First-principles data

When the (10-11) surface plane of SrV₆O₁₁ (space group No. 194) (terminated by a half-occupied layer of O over V) is calculated with r2SCAN, the WF is 3.73 eV.
When Te vacancy in gamma-TeO2 (space group P212121) (in the growth that favours it most) is calculated with r²SCAN with HSE06 band edges, the formation energy at the VBM for charge state +1 is 3.69 eV, the formation energy at the VBM for charge state 0 is 4.41 eV, the formation energy at the VBM for charge state -1 is 6.76 eV, the formation energy at the VBM for charge state -2 is 8.10 eV and the formation energy at the VBM for charge state -4 is 11.36 eV.
When the (100) surface plane of CaGa₄O₇ (space group No. 15) (terminated by O over Ga, from the bulk band edges) is calculated with HSE06, the E_vac − E_CBM is 3.57 eV.
When the (0001) surface of Cr3N2 (space group R-3c) (ending in N over 3 Cr) is calculated with r2SCAN, the displacement of surface nitrogen atoms away from the middle of the slab is -0.22 Å.